Q: What does r2SCAN+rVV10 + harmonic transition-state theory on rescaled r2SCAN geometries and vibrations give for interstitial N (Nᵢ) diffusion in titanium disilicide (TiSi₂) (Cmcm) (∥ [001], fastest axis) (remark: not checked against measurements; an unconverged hop may be higher)?
A: The log10 of the diffusivity in m²/s (100 °C) is -20.8, the log10 of the diffusivity in m²/s (400 °C) is -14.2, the log10 of the diffusivity in m²/s (800 °C) is -11.1, the activation energy of diffusion (Arrhenius slope at 400 °C) is 1.11 eV and the log10 of the diffusion prefactor D0 in m²/s (400 °C) is -5.9.

Q: What does r2SCAN + harmonic transition-state theory give for interstitial Br (Brᵢ) diffusion in tantalum heminitride (Ta₂N) (P-31m) (direction of maximum diffusivity, which lies in the (001) plane) (remark: not checked against measurements; the lowest interstitial has a host atom off its site, which may take a high barrier to reach; in the undisturbed crystal it would dissolve less, bind to vacancies more strongly and perhaps move faster; the small cell strains the interstitial, raising its energy; the small cell strains the saddle, raising its energy; most of the impurity would be trapped at vacancies, so a measured diffusivity would be lower; reaching this path from the most stable site may cost more)?
A: The log10 of the diffusivity in m²/s (100 °C) is -16.4, the log10 of the diffusivity in m²/s (400 °C) is -12.5, the log10 of the diffusivity in m²/s (800 °C) is -10.6, the activation energy of diffusion (Arrhenius slope at 400 °C) is 0.65 eV and the log10 of the diffusion prefactor D0 in m²/s (400 °C) is -7.6.

Task: estimate the RPBE + harmonic transition-state theory on rescaled r2SCAN geometries and vibrations result for interstitial Br (Brᵢ) diffusion in AlTiN₂ (I4₁/amd) (Br replacing N at rest, the N atom expelled, D along [001] (slowest direction)) (remark: not checked against measurements; the small cell strains the interstitial, raising its energy; the small cell strains the saddle, raising its energy; one saddle of the network is mostly a move of host atoms, with an assumed prefactor; a lower path may have been missed; most of the impurity would be trapped at vacancies, so a measured diffusivity would be lower).
Answer: log10 of the diffusivity in m²/s (100 °C) -62.4, log10 of the diffusivity in m²/s (400 °C) -37.5, log10 of the diffusivity in m²/s (800 °C) -26.0, activation energy of diffusion (Arrhenius slope at 400 °C) 4.13 eV and log10 of the diffusion prefactor D0 in m²/s (400 °C) -6.6

Task: estimate the PBEsol + harmonic transition-state theory on rescaled r2SCAN geometries and vibrations result for B migration by the interstitial mechanism in WN (Pm-3m) (remark: not checked against measurements; a lower path may have been missed).
Answer: log10 of the diffusivity in m²/s (100 °C) -76.9, log10 of the diffusivity in m²/s (400 °C) -44.8, log10 of the diffusivity in m²/s (800 °C) -29.8, activation energy of diffusion (Arrhenius slope at 400 °C) 5.34 eV and log10 of the diffusion prefactor D0 in m²/s (400 °C) -4.8

Task: estimate the r2SCAN+rVV10 + harmonic transition-state theory on rescaled r2SCAN geometries and vibrations result for interstitial Cl (Clᵢ) diffusion in ditantalum carbide (Ta₂C) (P-3m1) (Cl replacing C at rest, the C atom expelled, D along [001] (slowest direction)) (remark: not checked against measurements; the lowest interstitial has a host atom off its site, which may take a high barrier to reach; in the undisturbed crystal it would dissolve less, bind to vacancies more strongly and perhaps move faster; one saddle of the network is mostly a move of host atoms, with an assumed prefactor; one hop wasn't confirmed by a DFT saddle, so a barrier may be higher; most of the impurity would be trapped at vacancies, so a measured diffusivity would be lower; reaching this path from the most stable site may cost more).
Answer: log10 of the diffusivity in m²/s (100 °C) -57.7, log10 of the diffusivity in m²/s (400 °C) -35.1, log10 of the diffusivity in m²/s (800 °C) -24.6, activation energy of diffusion (Arrhenius slope at 400 °C) 3.76 eV and log10 of the diffusion prefactor D0 in m²/s (400 °C) -7.0

Q: What does r2SCAN + harmonic transition-state theory give for interstitial Cl (Clᵢ) diffusion in moly disilicide (MoSi₂) (I4/mmm) (path through substitutional Cl formed by Si kick-out, along the minimum-D direction [001]) (remark: not checked against measurements; one saddle of the network is mostly a move of host atoms, with an assumed prefactor; most of the impurity would be trapped at vacancies, so a measured diffusivity would be lower)?
A: The log10 of the diffusivity in m²/s (100 °C) is -26.6, the log10 of the diffusivity in m²/s (400 °C) is -17.2, the log10 of the diffusivity in m²/s (800 °C) is -13.0, the activation energy of diffusion (Arrhenius slope at 400 °C) is 1.55 eV and the log10 of the diffusion prefactor D0 in m²/s (400 °C) is -5.6.

Q: What does RPBE + harmonic transition-state theory on rescaled r2SCAN geometries and vibrations give for an additional O atom in a-W₄N (averaged over cells, tunneling neglected) (remark: not checked against measurements; a site's energy may be too low, if the glass itself settled; a most stable site has a host atom moved to another place, and a lower one may have been missed; the glass itself settled at a site, which makes this unsure; a cell of the glass isn't fully settled; the settled glass's own saddles weren't calculated, which makes the barrier unsure; the search's rougher settings may have chosen the wrong site or path; for H in metallic glasses such barriers are mostly above the measured ones; a learned potential made the glass; may be off by several orders of magnitude)?
A: The log10 of the diffusivity in m²/s (25 °C) is -42.5, the log10 of the diffusivity in m²/s (100 °C) is -35.3 and the log10 of the diffusivity in m²/s (400 °C) is -22.5.

Q: What does r2SCAN+rVV10 + harmonic transition-state theory on rescaled r2SCAN geometries and vibrations give for interstitial B (Bᵢ) diffusion in ruthenium oxide (RuO₂) (P4₂/mnm) (in the (001) plane, where transport is slowest) (remark: not checked against measurements; run without spin, though r2SCAN would give the crystal moments)?
A: The log10 of the diffusivity in m²/s (100 °C) is -39.5, the log10 of the diffusivity in m²/s (400 °C) is -24.6, the log10 of the diffusivity in m²/s (800 °C) is -17.6, the activation energy of diffusion (Arrhenius slope at 400 °C) is 2.49 eV and the log10 of the diffusion prefactor D0 in m²/s (400 °C) is -6.0.

Task: estimate the r2SCAN + harmonic transition-state theory result for an additional Cl atom in a-W₂N (averaged over cells, tunneling neglected) (remark: not checked against measurements; the glass itself settled at a site, which makes this unsure; a cell of the glass isn't fully settled; the settled glass's own saddles weren't calculated, which makes the barrier unsure; a most stable site has a host atom moved to another place, and a lower one may have been missed; an unconverged hop may be higher; the glass itself settled at a saddle, which makes this unsure; leaves out a cell with no converged saddle; for H in metallic glasses such barriers are mostly above the measured ones; a learned potential made the glass; may be off by several orders of magnitude).
Answer: log10 of the diffusivity in m²/s (25 °C) -74.9, log10 of the diffusivity in m²/s (100 °C) -61.3 and log10 of the diffusivity in m²/s (400 °C) -37.1

Task: estimate the PBEsol + harmonic transition-state theory on rescaled r2SCAN geometries and vibrations result for interstitial Br (Brᵢ) diffusion in tantalum monocarbide (TaC) (Fm-3m) (stable configuration: substitutional Br on the C sublattice plus the ejected C atom) (remark: not checked against measurements; the small cell strains the interstitial, raising its energy; the small cell strains the saddle, raising its energy; a lower path may have been missed; most of the impurity would be trapped at vacancies, so a measured diffusivity would be lower).
Answer: log10 of the diffusivity in m²/s (100 °C) -66.5, log10 of the diffusivity in m²/s (400 °C) -40.2, log10 of the diffusivity in m²/s (800 °C) -28.0, activation energy of diffusion (Arrhenius slope at 400 °C) 4.37 eV and log10 of the diffusion prefactor D0 in m²/s (400 °C) -7.5

Task: estimate the PBEsol + harmonic transition-state theory on rescaled r2SCAN geometries and vibrations result for I migration by the interstitial mechanism in Ni3Al (Pm-3m) (at rest I takes a site of Al and pushes that atom out) (remark: not checked against measurements; run without spin, though r2SCAN would give the crystal moments; the lowest interstitial has a host atom off its site, which may take a high barrier to reach; in the undisturbed crystal it would dissolve less, bind to vacancies much more strongly and perhaps move faster; the small cell strains the interstitial, raising its energy; the small cell strains the saddle, raising its energy; one saddle of the network is mostly a move of host atoms, with an assumed prefactor; most of the impurity would be trapped at vacancies, so a measured diffusivity would be lower; reaching this path from the most stable site may cost more).
Answer: log10 of the diffusivity in m²/s (100 °C) -22.6, log10 of the diffusivity in m²/s (400 °C) -16.2, log10 of the diffusivity in m²/s (800 °C) -13.3, activation energy of diffusion (Arrhenius slope at 400 °C) 1.05 eV and log10 of the diffusion prefactor D0 in m²/s (400 °C) -8.4

Task: estimate the r2SCAN + harmonic transition-state theory result for an additional F atom in a-Ti₄₂C₁₇N₄₁ (averaged over cells, tunneling neglected) (remark: not checked against measurements; a site's energy may be too low, if the glass itself settled; a cell of the glass isn't fully settled; the settled glass's own saddles weren't calculated, which makes the barrier unsure; a most stable site has a host atom moved to another place, and a lower one may have been missed; the glass itself settled at a site, which makes this unsure; for H in metallic glasses such barriers are mostly above the measured ones; a learned potential made the glass; may be off by several orders of magnitude).
Answer: log10 of the diffusivity in m²/s (25 °C) -51.7, log10 of the diffusivity in m²/s (100 °C) -42.7 and log10 of the diffusivity in m²/s (400 °C) -26.7